Computed values

Q: What does LAK on r²SCAN geometries give for a Ga atom (bonded to 4 O; 3.21 Å from the defect) at an O vacancy (charge 0; the missing O was bonded to 2 In and 1 Ga; nearest metals In at 1.5 Å, In at 2.0 Å, Ga at 2.9 Å, Ga at 3.2 Å and In at 3.2 Å) in low-density amorphous InGaZnO4 (5.53 g/cm³) (remark: such values missed their lab check; a learned potential made the glass)?
A: The ⁷¹Ga C_Q is -12.0 MHz.

Q: What does PBEsol on rescaled r²SCAN geometries give for a free-standing 0.37 nm thick (101) film of Mo2N [I41/amd] (6 atomic layers, both faces Mo-terminated and cut 0.94 Å above the next Mo/N layer) (remark: this method missed its lab check on elements' work functions)?
A: The Φ is 3.91 eV.

Task: estimate the scalar-relativistic PBE0 result for a two-atom system of uncharged V and Ta in free space (lowest-lying state found, measured from the free-atom dissociation limit) (remark: not checked against measurements).
Answer: interaction potential at an internuclear distance of 0.7 Å 637.8 eV, interaction potential at an internuclear distance of 0.8 Å 360.5 eV and interaction potential at an internuclear distance of 0.9 Å 207.2 eV

Q: What does RPBE//r²SCAN+rVV10 give for the reaction H(g) → H(surface) on initially bare Pt(111), after adsorbing 11.2 H per nm² (0.80 nm² cell) (remark: r2SCAN+rVV10 missed its lab check; r2SCAN+rVV10's magnetism here may be an artefact)?
A: The mean energy of reaction for building up this coverage from zero is -2.55 eV.

Q: What does HSE give for Mn on Si's site in beta-Si3N4 [P63/m] (charge -2, spin 5/2, about Cs symmetry, nucleus: N with 2 Si at 1.65 Å and 1 Mn at 1.98 Å, 1.98 Å from the atom with the most spin)?
A: The isotropic hyperfine parameter A_iso of ¹⁴N is 0.95 MHz, the b(¹⁴N) in A∥ = a + 2b is 0.35 MHz, the quadrupolar coupling constant CQ for nitrogen-14 is 1.46 MHz, the EFG asymmetry (Vxx − Vyy)/Vzz is 0.87, the ∫(ρ↑ − ρ↓) dV over the atom's Voronoi cell is 0.080 electrons and the integrated s spin density inside the atomic PAW sphere is 0.001 electrons.

Q: What does ωB97X-D3(BJ) give for gaseous MgH(NHMe)⁺ (doublet, cation of: hydrido(methylamido)magnesium)?
A: The zero-point energy is 1.554 eV, the lowest harmonic frequency is 120 cm⁻¹ and the harmonic wavenumber of the highest-frequency mode is 3486 cm⁻¹.

Task: estimate the r²SCAN-D4/SMD//B3LYP-D4 with 12 explicit outer waters result for the acid dissociation [SbCl(OH)5]⁻ ⇌ [SbOCl(OH)4]²⁻ + H⁺ in aqueous solution (remark: the same calculation in ωB97M-V/SMD missed its lab check; the method's mean absolute error on like measurements is 2.6 log units).
Answer: acidity constant pK_a at 25 °C 10.4

Q: What does PBE0-D3(BJ)//ωB97X-D3(BJ) give for the gas-phase EI fragmentation P2H4 + e⁻ → [PH2]⁺ + PH2 + 2e⁻ (parent molecule: diphosphane) (remark: not checked against measurements)?
A: The thermochemical onset at 0 K is 12.40 eV.

Task: estimate the r²SCAN ΔSCF on r²SCAN+rVV10 geometries result for a C atom (in a molecule with no bond to the surface; bonded to H and 2 C) of intact adsorbed hexafluoroacetylacetone (enol) on amorphous SiO2 with 4.1 Si-CH3 groups/nm² (adsorption density 0.69 nm⁻²) (remark: not checked against measurements; one small patch, and a learned potential made the glass; at best metastable, as a reacted form is lower).
Answer: C 1s CLS (ref. C bonded to H and 2 C in Hhfac gas) -1.29 eV, initial-state part of the C 1s shift (relative to C bonded to H and 2 C in gaseous Hhfac) -0.40 eV and final-state (screening) part of the C 1s shift (relative to C bonded to H and 2 C in gaseous Hhfac) -0.89 eV

Q: What does scalar-relativistic r²SCAN give for an isolated pair of neutral H and He atoms (lowest electronic state found, relative to the separate atoms) (remark: not checked against measurements)?
A: The interaction potential at an internuclear distance of 0.25 Å is 39.18 eV, the interaction potential at an internuclear distance of 0.3 Å is 26.85 eV, the interaction potential at an internuclear distance of 0.35 Å is 19.30 eV, the interaction potential at an internuclear distance of 0.4 Å is 14.47 eV, the interaction potential at an internuclear distance of 0.45 Å is 11.24 eV and the interaction potential at an internuclear distance of 0.5 Å is 8.986 eV.

Task: estimate the r²SCAN+rVV10 result for one Cl2 molecule in hydrogen-free silicon oxycarbide glass with 9 atomic percent carbon (simulated as Si42C10O64) (closest guest–host pair Cl···O at 2.63 Å, in one cell's bottleneck, bounded by a ring of 9 Si plus 9 O and centred 2.43 Å from the nearest atom of the glass without the guest) (remark: the glass is a bond-switching model; for the intact gas, which may also react with the glass).
Answer: hop length 3.2 Å, maximum displacement of any glass atom between the initial and final states of the hop 0.4 Å, ΔE‡ for that one hop from the shallower to the deeper site (coarser settings) 0.31 eV and Em of that single hop from its lower-energy site (coarser settings) 0.97 eV

Q: What does r²SCAN give for the recoil ejection of Cu from the surface of clean Cu(100) (kick along the outward normal to the Cu atom, which has 8 Cu-Cu bonds to the surface and is outermost, 1.01 nm² cell at 0 K) (remark: this method missed its lab check on differences between elements' cohesive energies)?
A: The energy cost of removing a neutral copper atom with all atomic positions fixed is 4.54 eV.